tetragonal ordered Rb0.8K0.2I(110) slab (I4/mmm, #139), 14.5 Å thin film by N12 → CBM depth below vacuum 1.54 eV
orthorhombic ordered Sc0.4In0.4Ga0.2N(010) slab (Immm, #71), 4.6 Å thin film by PBEsol → CBM depth below vacuum 3.40 eV
monoclinic HfSSe (C2/m, #12), sheet, 1 layer thick by mTASK → CBM depth below vacuum 4.54 eV
trigonal SrMg5P4(11-20) slab (P-3m1, #164), 6.3 Å thin film by r2SCAN → CBM depth below vacuum 3.20 eV
tetragonal Sr2MnO3F(100) slab (P4/nmm, #129), 7.6 Å thin film by HSE06 (remark: not the ground state) → CBM depth below vacuum 2.81 eV
thortveitite-type calcium pyroarsenate(110) slab, 5.5 Å thin film by HSE06 (remark: doubtful: the cells may differ in a second way, such as a distortion that only some of them made, so their differences needn't come from the stated change) → CBM depth below vacuum 2.39 eV
monoclinic Sr2AlGeP(010) slab (P2_1/m, #11), 4.2 Å thin film by r2SCAN → CBM depth below vacuum 1.81 eV
monoclinic Mg2Nb2O7(110) slab (C2/m, #12), 10.4 Å thin film by HSEsol → CBM depth below vacuum 3.53 eV
orthorhombic Ga3AlBAs5(100) slab (Imm2, #44), 3.8 Å thin film by HSE06 → CBM depth below vacuum 3.55 eV
RbNaMgO2, (001) film, ≈9-Å-thick layer, indices in the ordered crystal's lattice basis by LDA → CBM depth below vacuum 2.22 eV
tetragonal Ra2TeF2(101) slab (I4/mmm, #139), 8.5 Å thin film by PBEsol → CBM depth below vacuum 0.98 eV
trigonal BaV2CoO8(10-10) slab (P-3, #147), 8.9 Å thin film by LDA (remark: doubtful) → CBM depth below vacuum 7.10 eV